Benchmark for TaSe3 (P21/m)

### Band gap
| source | value | notes |
|---|---|---|
| r2SCAN+D3(BJ) | 0.00 eV | calculated |
| r2SCAN+rVV10 | 0.00 eV | calculated |
| r2SCAN+D4 | 0.00 eV | calculated |
| optB86b-vdW | 0.00 eV | calculated |
| mBEEF | 0.00 eV | calculated |
| OFR2 | 0.00 eV | calculated |
| HSE06+D3(BJ) | 0.00 eV | calculated |
| rev-vdW-DF2 | 0.00 eV | calculated |
| DFT (LDA) | 0.00 eV | calculated |
| lab | 0 eV | a metal, no gap |